Computed values

Crystal & Space group & System & Method & Remark & ¹⁸¹Ta anisotropic hyperfine parameter b (A∥ = a + 2b) [MHz] \\
\hline
baddeleyite-type hafnia & - & In atom occupying a Hf lattice site next to a Ta atom occupying a Hf lattice site, charge -1, spin 1/2, about C1 symmetry, nucleus: Ta with 7 O at 2.01 to 2.23 Å, part of the defect and with the most spin & hybrid DFT (HSE06) & transition-metal guests' couplings missed their lab check; the orbital term is left out, and may be large; the isotropic part lacks core polarization; in a test radical the isotropic part was over 25% off the all-electron value & 79.4 \\
monoclinic ZrO2 & P21/c & Hf on Zr's site next to Ta on Zr's site, charge 0, spin 1/2, about C1 symmetry, nucleus: Ta with 7 O at 2.01 to 2.24 Å, part of the defect and with the most spin & PBEsol on HSE06 geometries & transition-metal guests' couplings missed their lab check; the orbital term is left out, and may be large; the isotropic part lacks core polarization & 58.4 \\